Formula & System & Functional & Remark & Formation energy of the added H (relative to H2 at 0 K, uncorrected) [eV] \\
\hline
polar Pca2_1 Hf$_{0.5}$Zr$_{0.5}$O$_{2}$(111) slab between the (0001) faces of two ruthenium electrodes shorted together & 6 cation planes thick, ordered alloy, hcp Ru strained to fit the film, abrupt single-domain model, polarization counted from cubic fluorite, polarized from bottom to top, with one added H atom just under cation plane 6 from the bottom (by its place in the cubic fluorite), one per 45 Å², neutral cell & RPBE on r²SCAN+rVV10 geometries & not checked against measurements & 0.81 \\